DFT results

α-cristobalite SiO2(101) at a surface fluorine coverage of 4.9 nm⁻², C atom (bonded to 3 H and N; one of 2 alike) of intact adsorbed HNMe2, coverage 0.61 per nm²; r²SCAN ΔSCF on r²SCAN+rVV10 geometries (remark: its lab check passed, but had no case like this); core-level C 1s binding energy (from the vacuum level of the adsorbate-free surface, calibrated to one measured line): 292.35 eV
bare Ru(0001), C atom (in C2H6N; bonded to 3 H and N; one of 2 alike) of the adsorbed product of the step Ti(NMe2)4 → Ti(NMe2)3* + NMe2*, coverage 0.99 per nm²; RPBE ΔSCF on r²SCAN+rVV10 geometries (remark: its lab check passed, but had no case like this; the product may have lower forms); core-level C 1s binding energy (from the Fermi level, calibrated to one measured line): 285.21 eV
adsorbate-free W (110) facet, C atom (bonded to H and 2 C, and to 2 W of the surface) of intact adsorbed hexafluoroacetylacetone (enol), coverage 0.88 per nm²; r²SCAN ΔSCF on r²SCAN+rVV10 geometries (remark: its lab check passed, but had no case like this); core-level C 1s binding energy (from the Fermi level, calibrated to one measured line): 284.49 eV
gaseous (ethyldimethylamine)trihydridoaluminium (AlH3(NEtMe2)), C atom (bonded to 2 H, N and C), isolated molecule; PBEsol ΔSCF on r²SCAN+rVV10 geometries (remark: its lab check passed, but lacked some of these elements); core-level C 1s binding energy (from the vacuum level, calibrated to one measured line): 292.08 eV; core-level C 1s binding-energy shift (relative to C bonded to 4 H in gaseous CH4): 1.24 eV
bare (110) face of RuAl, C atom (bonded to 3 H and N, and to Ru of the surface; one of 4 alike) of intact adsorbed Ta(NMe2)5, coverage 1.00 per nm²; RPBE ΔSCF on r²SCAN+rVV10 geometries (remark: its lab check passed, but had no case like this; at best metastable, as a reacted form is lower); core-level C 1s binding energy (from the Fermi level, calibrated to one measured line): 285.05 eV
(111) facet of MgO, hydroxylated to 13.1 bridging OH per nm², C atom (in C6H6N; bonded to N and 2 C) of the adsorbed product of the step OH* + aniline → NHPh* + H2O, coverage 1.09 per nm²; r²SCAN ΔSCF on r²SCAN+rVV10 geometries (remark: the product may have lower forms); core-level C 1s binding energy (from the vacuum level of the adsorbate-free surface, calibrated to one measured line): 288.41 eV
adsorbate-free Rh (111) facet, C atom (bonded to 3 H and Si; one of 3 alike) of intact adsorbed SiMe3Cl, coverage 1.01 per nm²; RPBE ΔSCF on r²SCAN+rVV10 geometries (remark: its lab check passed, but had no case like this; at best metastable, as a reacted form is lower; the hole is probably overscreened in this small cell); core-level C 1s binding energy (from the Fermi level, calibrated to one measured line): 284.11 eV
adsorbate-free Cu (111) facet, C atom (bonded to 3 H and C) of intact adsorbed EtI, coverage 1.14 per nm²; RPBE ΔSCF on r²SCAN+rVV10 geometries (remark: its lab check passed, but had no case like this); core-level C 1s binding energy (from the Fermi level, calibrated to one measured line): 285.11 eV
bare α-Al2O3(0001), C atom (bonded to H, C and S; C-C 1.39 Å, C-S 1.70 Å) of intact adsorbed thiophene, coverage 0.73 per nm²; r²SCAN ΔSCF on r²SCAN+rVV10 geometries (remark: its lab check passed, but had no case like this); core-level C 1s binding energy (from the vacuum level of the adsorbate-free surface, calibrated to one measured line): 290.97 eV
adsorbate-free Mo (110) facet, C atom (in C4F4; bonded to F and 2 C, and to Mo of the surface) of reacted hexafluorobutadiene (split into C4F4 (on Mo) and 2 × F (on Mo)), coverage 0.89 per nm²; RPBE ΔSCF on r²SCAN+rVV10 geometries (remark: its lab check passed, but had no case like this; other products may be lower); core-level C 1s binding energy (from the Fermi level, calibrated to one measured line): 286.14 eV
amorphous InGaZnO4 bearing 6.9 OH groups per square nanometer, C atom (in C5HF6O2; bonded to O and 2 C; one of 2 alike) of reacted hexafluoroacetylacetone (enol) (split into C5HF6O2 (on Ga) and H (on O)), coverage 0.86 per nm²; HSE06 ΔSCF on r²SCAN+rVV10 geometries (remark: its lab check passed, but had no case like this; one small patch, and a learned potential made the glass; the surface is metastable, as it has a lower form; other products may be lower; less sure, as electrons probably drifted into a level that the hole pulls down); core-level C 1s binding energy (from the vacuum level of the adsorbate-free surface, calibrated to one measured line): 292.85 eV
gaseous 2,4-dimethyl-1,3-pentadiene (Hdmpd), C atom (bonded to 3 H and C; the lower in binding energy of 2 such; one of 2 alike), isolated molecule; RPBE ΔSCF on r²SCAN+rVV10 geometries; core-level C 1s binding energy (from the vacuum level, calibrated to one measured line): 290.39 eV; core-level C 1s binding-energy shift (relative to C bonded to 4 H in gaseous CH4): -0.45 eV